crystal	method	remark	E_sheet + E_free atom − E_sheet+atom at the most stable site [eV]	transition-state energy relative to the isolated atom, for passage through the sheet [eV]	energy change from an adatom on the pristine sheet to the most stable site [eV]	energy difference between the penetration transition state and an adatom on the pristine sheet, positive if the transition state is higher [eV]
Sb single atom + V_Se(top) in free-standing 1T-PtSe2 monolayer	rev-vdW-DF2 on r²SCAN+rVV10 geometries	the same calculation in r2SCAN+rVV10 missed its lab check; may not be converged	3.78	-0.76	-2.53	0.49